DFT results

Formula, Case, Method, Remark, Transition-state energy referenced to the reactants at infinite separation [eV], ΔE‡ (from the adsorbed state) [eV]
amorphous SiO2 with 4.1 OH per nm², "reaction [C2H3O2]* + WF6 → F* + [C2H3O2]WF5 at a full inhibitor layer of acetic acid (bound by AcOH + OH* → C2H3O2* + H2O; 3.4 per nm²), less one molecule per cell,, 1.45 nm² cell", rev-vdW-DF2//r2SCAN+rVV10, not checked against measurements; an unconfirmed saddle; one patch of a glass that a learned potential made; the slab has a lower form, 0.52, 0.76